DFT results

formula  case  theory  remark  simultaneous adsorption energy of both reactant molecules (below zero when bound) [eV]
Ge(110) with a monolayer of H (one on each outermost Ge atom)  etch step (*Ge)(*GeH)GeF2 + HF(g) + H2O(g) → (*GeH)GeF3 + *GeH + H2O(g) (HF breaking the Ge-Ge back bond, with H2O as the proton's relay; once the site has reacted with 1 HF), 1.36 nm² supercell  HSE06-D3(BJ)//r2SCAN+rVV10 with a ωB97M-V cluster correction  not checked against measurements  -0.83
amorphous Si3N4 with 4.3 F and 4.3 NH per nm²  etch step (*N)SiF3 + HF(g) + HF(g) → *NH + HF(g) + SiF4(g) (HF breaking the last Si-N back bond, with a second HF as the proton's relay; once the site has reacted with 2 HF), at the Si that starts bonded to F at 1.57, F at 1.57, F at 1.58 and N at 1.68 Å, whose 1.68 Å bond breaks, 1.16 nm² cell  r2SCAN+rVV10  not checked against measurements; a proton is already shared or passed in the adsorbed state; one patch of a glass that a learned potential made; one site of one small amorphous model; the reference surface relaxed to a lower form; the surface is metastable, as it has a lower form  -1.53
α-cristobalite SiO₂(101) with 4.9 NH₂ per nm²  etch step (*O)3SiF + HF(g) + H2O(g) → (*O)2SiF2 + *OH + H2O(g) (HF breaking the Si-O back bond, with H2O as the proton's relay), 1.63 nm² supercell  r2SCAN+rVV10  not checked against measurements; a proton is already shared or passed in the adsorbed state; other bonds change too; the surface is metastable, as it has a lower form  -1.31